clean (001) face of HfO$_2$ in the monoclinic phase, surface Hf atom (bonded to 6 O, and to C of the adsorbate; 0.8 Å below the adsorbate-free surface's top heavy atom) beside reacted AlMe3 (split into C2H6Al (on Hf and O) and CH3 (on Hf)), adsorption density 0.95 nm⁻² by r2SCAN ΔSCF on r2SCAN+rVV10 geometries (remark: its lab check passed, but had no case like this; the surface is metastable, as it has a lower form; other products may be lower; less sure for a transition metal in a compound) -> binding energy offset of the hafnium 4f7/2 photoemission peak from the substrate's own peak 0.06 eV, initial-state Hf 4f7/2 chemical shift referenced to the substrate signal 0.03 eV, final-state contribution to the Hf 4f7/2 core-level shift relative to the substrate peak 0.03 eV